First-principles data

When an O atom (bonded to 2 In and 2 Zn; 3.03 Å from the defect) at an O vacancy holding one H (charge -1; as H on metal; the missing O was bonded to 3 In and 1 Ga; nearest metals Ga at 2.3 Å, In at 2.3 Å, In at 2.4 Å, In at 2.5 Å and Zn at 3.1 Å) in amorphous In-Ga-Zn oxide (In:Ga:Zn = 1:2:1) is calculated with LAK on r²SCAN geometries (remark: such values missed their lab check; a learned potential made the glass; it may ionize in a larger cell; metals trap two of the electrons, and in HSE06 such forms are almost never as stable as charge +1; includes a lasting rearrangement of the glass), the nuclear quadrupole coupling constant C_Q of ¹⁷O is 1.98 MHz.
We ran CCSD(T) with measured sublimation enthalpies and rev-vdW-DF2's formation energy of the solid on the reaction IrCl(CO)3(g) + 3/2 SiH2Cl2(g) → IrSi(s) + 1/2 SiCl2(g) + 3 CO(g) + 3 HCl(g) and found that its heat of reaction at 298 K (ΔH) is 2.02 eV.
When interstitial N (Nᵢ) in InGaZnO₄ in #10 (ordered-cation model, N↑ − N↓ equivalent to 1 μB at q = +2 and 2 μB at q = +1, q = +2 not in its lowest-energy configuration but a metastable one) is calculated with r²SCAN (remark: one charge is never the lowest (negative U); one charge would lose its carrier to a band; such energies were too low in their lab check), the vertical emission energy for radiative capture of an electron by the defect in charge state +2 is 0.13 eV and the optical ionization energy (vertical) for hole detrapping from charge +2 is 1.66 eV.
When the gas-phase dissociative ionization e⁻ + Si(NMe2)2(OEt) → Si(NMe2)2⁺ + OEt + 2 e⁻ is calculated with B2GP-PLYP-D3(BJ)//ωB97X-D3(BJ) (remark: not checked against measurements; a structure keeps a stray imaginary mode), the thermochemical threshold at 0 K is 10.31 eV.
When the gas-phase dissociative electron attachment e⁻ + AsCl2(NEt2) → AsCl2⁻ + NEt2 is calculated with PBE0-D3(BJ)//ωB97X-D3(BJ) (remark: not checked against measurements; a ground state's spin is unsure), the thermochemical threshold at 0 K is 0.77 eV.
We ran RPBE on the Cu(111) (fcc)/ScAl(110) (CsCl-type) contact (sequence from the lowest layer up, 20:7 near-coincidence of surface cells, strains within 0.9%, 6° rotation between one crystal's close-packed rows and the next's) (remark: the same calculation in r2SCAN missed its lab check; an idealized interface) and found that its work of adhesion of ScAl on Cu is 2.07 J/m2.
When the gas-phase reaction ZrCl3(NHEt) → ZrCl3 + NHEt is calculated with a collision-limit estimate on CCSD(T)//PBE0-D3(BJ) (remark: not checked against measurements), the log10 of the upper-bound first-order rate constant (s⁻¹) in the high-pressure limit at 200 °C is -25.5, the log10 of the upper-bound first-order rate constant (s⁻¹) in the high-pressure limit at 300 °C is -17.7 and the log10 of the upper-bound first-order rate constant (s⁻¹) in the high-pressure limit at 400 °C is -12.3.
We ran r²SCAN on r²SCAN+rVV10 geometries on Y in place of Hf paired with a vacancy of O at the 180° domain wall on (110) in polar orthorhombic (Pca21) HfO2 (with the tetragonal pattern reversed and the polar layers in register, charge +1, defect at (0, 0, 0) and (0.25, -0.25, 0.25) of the non-polar parent's cell, 3-fold O site, one defect per 73 Å² of wall, wall moving with oxygen crossing the cation plane) (remark: not checked against measurements; depends on the cell's width; an upper bound; uncorrected for its images' field, which can attract the wall) and found that its domain-wall step barrier through the defect, easier direction is 0.165 eV, its energy barrier for the domain wall to step through the defect in the harder direction is 1.201 eV, its overall barrier to wall passage through the defect, lower-barrier direction is 1.393 eV and its highest overall energy barrier for domain-wall motion past the defect in the harder direction is 1.395 eV.